Simulation summary

With PBEsol, we obtain for the (001) surface of PdTeI (P42/mmc) (11.2 Å thin film) a specific surface energy of 0.18 J m-2.